First-principles data

Calculations on Fe3Pt2Pd5 intermetallic (P4/mmm) with r2SCAN yield a D(E) averaged from about 0.2 eV below to about 0.2 eV above EF of 0.706 states/eV per atom, a DOS spin polarization near EF of -52.29 % and a largest local magnetic moment (spin contribution) of 3.419 μB.